Computed values

[PBEsol on rescaled r²SCAN geometries] NbAl3 (space group I4/mmm), interstitial S, under 1 bar each of H2S and H2, if no compound forms (remark: not checked against measurements): log₁₀ solubility of S (S/host atomic ratio) at 100 °C = -51.4, log₁₀ solubility of S (S/host atomic ratio) at 400 °C = -29.8, log₁₀ solubility of S (S/host atomic ratio) at 800 °C = -19.7
[r²SCAN] Pd2Si (space group P-62m), Mg migration by the vacancy mechanism, on Pd's site, paired with a vacancy of Pd (remark: this method missed its lab check; the whole cell distorts, so it may depend on the cell's size): Q at fixed vacancy concentration = 1.14 eV